[r2SCAN on HSE06 geometries] 4H-carborundum, B–Mg defect pair (B_C–Mg_Si), 4H polytype, charge 0, spin 1/2, on the hexagonal site of Si and the quasi-cubic site of C, about C1 symmetry, nucleus: B with 3 Si at 1.93 Å and 1 Mg at 2.29 Å, part of the defect, 3.6 Å from the atom with the most spin (remark: this charge is never the stable one; in a test radical the isotropic part was over 25% off the all-electron value): ¹¹B Fermi contact term A_iso = -0.25 MHz, b(¹¹B) (A∥ = a + 2b) = 3.01 MHz
[PBEsol on HSE06 geometries] zinc-blende boron nitride, antisite B on the N sublattice, charge -1, spin 1/2, about C3v symmetry, nucleus: B with 3 N at 1.57 to 1.59 Å and 1 B at 1.60 Å, 1.6 Å from the atom with the most spin, mean of 3 alike: ¹¹B Fermi contact term A_iso = 5.45 MHz, b(¹¹B) (A∥ = a + 2b) = 3.78 MHz, CQ(¹¹B) = -2.55 MHz, Voronoi atomic spin population ρ = 0.028 electrons
[DD-PBE0 on HSE06 geometries] 2H-aluminium nitride, B–C defect pair (B_Al–C_N), charge 0, spin 1/2, about C1 symmetry, nucleus: B with 1 C at 1.65 Å and 3 N at 1.66 to 1.69 Å, part of the defect, 1.65 Å from the atom with the most spin: ¹¹B Fermi contact term A_iso = -19.9 MHz, b(¹¹B) (A∥ = a + 2b) = 1.35 MHz, CQ(¹¹B) = -1.11 MHz, Voronoi atomic spin population ρ = -0.009 electrons